We ran PBEsol on an ultrathin sheet of Sb2Se3 (+1% uniaxial strain along the shortest lattice vector) and found that its electron affinity is 4.54 eV. When a sheet of HfSSe is calculated with HSE06@PBE, the electron affinity is 4.61 eV. When an ultrathin sheet of InGaSeTe (biaxial strain ε_∥ = +1.2%) is calculated with AM05 (remark: doubtful), the electron affinity is 4.42 eV. When an ultrathin sheet of WMoSe3Te is calculated with WC (remark: doubtful), the electron affinity is 3.98 eV. When an ultrathin sheet of ordered W0.5Mo0.5O3 (biaxial strain ε_∥ = +1.5%) is calculated with LAK (remark: doubtful), the electron affinity is 7.79 eV. When an ultrathin sheet of WS2 is calculated with PBEsol, the electron affinity is 3.80 eV. We ran revPBE on an ultrathin sheet of Sn3V2O8 (biaxial strain ε_∥ = +1.2%) and found that its electron affinity is 3.05 eV. When an ultrathin sheet of SnSe2 is calculated with r2SCAN, the electron affinity is 5.31 eV. When an ultrathin sheet of ordered GaSe0.5S0.5 is calculated with PBE (remark: doubtful), the electron affinity is 4.10 eV. We ran HSE06 on a sheet of MgCdCl4 (+1% uniaxial strain in its plane, at right angles to a shortest lattice vector) and found that its electron affinity is 3.03 eV. When an ultrathin sheet of AsSbSTe2 (biaxial strain ε_∥ = +1%) is calculated with PBE, the electron affinity is 4.32 eV. We ran PBE on an ultrathin sheet of MgO and found that its electron affinity is 2.00 eV. When a sheet of CoCl2 (+2% uniaxial strain in its plane, at right angles to a shortest lattice vector) is calculated with HSEsol (remark: doubtful: the step to a band edge, which was taken from another method's bands, may not hold here), the electron affinity is 4.21 eV. When an ultrathin sheet of ZnGa2Se4 (in the unit cell of ZnGa2S4) is calculated with PBEsol, the electron affinity is 3.52 eV. We ran WC on an ultrathin sheet of ordered W0.5Mo0.5Se2 (biaxial strain ε_∥ = +2%) and found that its electron affinity is 3.98 eV. When an ultrathin sheet of HfZrO3Te (+2% uniaxial strain along the shortest lattice vector, other dimensions fixed) is calculated with HSE06@PBE (remark: doubtful), the electron affinity is 3.88 eV.